At the HSE06 level, Al2CoO8S (space group Cmmm, no. 65) (-1.6% (001) biaxial strain) (remark: doubtful: two programs disagree under PBEsol) shows a strain energy per atom of 6.937 meV atom⁻¹. At the MACE-MPA-0 (machine-learned potential) level, Ti3ZrO (space group Pm-3m) shows a bulk modulus K of 131 GPa. At the r²SCAN level, Hf2InOs (space group P4/mmm, no. 123) shows a formation enthalpy of -0.43 eV atom⁻¹. At the HSE06+D3 level, LiCaCl3 (space group Cmc21) (+1.12% shear strain between [001] and [010]) shows a mean nearest-neighbour distance of 2.457 Å, a minimum first-shell coordination distance d_min of Cl of 2.344 Å and a maximum first-shell Cl–neighbour separation r_max of 2.767 Å.